Simulation summary

PBEsol on rescaled r²SCAN geometries predicts that the substitutional Ti-Ti pair on Ir sites in Ir (iridium) (Fm3̄m) (108-site supercell, 4.73 Å apart, on lattice sites 4.72 Å apart, sharing 2 host neighbours) (remark: the same calculation in r2SCAN missed its lab check on indium's pairs in Cu and Ag; the interaction reaches far, so further shells and periodic images may matter) has a binding energy Eb (positive values indicate an attractive interaction) of -0.100 eV.